| Formula | Space group | System | Theory | Remark | Result |
|---|---|---|---|---|---|
| ordered Sc0.5In0.5N | No. 156 | at 4 GPa | DFT-LDA | - | average volume per atom 14 Å3/atom |
| Cs3Ag2I | No. 123 | - | HSE06 hybrid DFT | - | cell parameter a 4.601 angstrom; cell length c 13.85 angstrom; ρ 4.199 g/cc; mean NN distance 3.970 angstrom |
| CdGa4P4Se | No. 160 | - | DFT (PBEsol) | - | lowest optical-branch frequency at the BZ center (negative for an imaginary mode) 35.36 cm^-1 |
| diindium selenide | No. 12 | on the lattice of In2Te | r2SCAN meta-GGA | - | DOS near E_F (about ±0.2 eV) 0.200 states/eV per atom |
| ZnIn3PTeSe3 | No. 1 | - | DFT-LDA | doubtful: it includes the strain energy of another functional's geometry | E_mix (ref. ZnIn3PTe4 and ZnIn3PSe4, both P1) 4.725 meV atom⁻¹ |
| MgSc2InN | No. 123 | - | N12 | - | DOS near E_F (about ±0.2 eV) 0.219 states/eV per atom |
| Cu3SbTe3S | No. 160 | - | r2SCAN meta-GGA | - | ΔE_f -0.1 eV per atom |
| Mg2Bi2S4IBr | No. 8 | - | r2SCANh | - | theoretical E_gap 3.0 eV |
| Sr5CaAg4Zn2 | C2/m | at 4 GPa | DFT (PBEsol) | - | lowest optical-branch frequency at the BZ center (negative for an imaginary mode) 31.26 cm^-1 |
| ZnNi2Ga | P4/mmm | - | HSE06 hybrid DFT | doubtful: it relaxed to a cell whose proportions differ from the given one's by over 8%; without LO-TO splitting | highest Γ-point phonon frequency 236 cm^-1 |
| BaSbSi | P-6m2 | on the lattice of BaGeSi | r2SCAN meta-GGA | doubtful | mean carrier speed at the Fermi energy 7.887 10⁵ m/s |
| AlZr2Ti | No. 123 | on the lattice of MgZr2Ti | DFT (PBEsol) | - | ab-plane ρ × λ 10.51 10⁻¹⁶ Ω m²; ρλ figure of merit for c-axis transport 18.43 10⁻¹⁶ Ω m² |
| CaPb2SnTe4 | No. 123 | -2.4% biaxial strain in the (001) plane | r2SCAN meta-GGA | - | E_strain 15.87 meV atom⁻¹; mean in-plane stress (negative in compression) -3.346 GPa |
| Pd7Zn | No. 225 | on the lattice of Au7Zn | PBEsol+DMFT | - | max. long-lived d moment (PM state) 0.107 Bohr magnetons; largest unscreened (instantaneous) d-shell local moment 0.684 Bohr magnetons; quasiparticle mass renormalization 1.227 |
| KSeO2Cl | No. 11 | - | MGGAC | doubtful | hole effective mass (harmonic mean over directions) 0.841 m0 |
| Li2InAlS2Se2 | No. 5 | - | HSE06 hybrid DFT | - | lowest optical-branch frequency at the BZ center (negative for an imaginary mode) 82.84 cm^-1 |